Calculated properties

crystal; symmetry; theory; volume [Å^3/atom]
KLaZr₂O₆; I4̄2m, #121; PBEsol+D3(BJ); 13.4